Calculated properties

Within PBEsol, the lead cadmium selenide Pb₅CdSe₆ in C2/m, #12 (remark: without LO-TO splitting) is found to have a maximum zone-center phonon frequency (no LO-TO splitting) of 149 cm-1.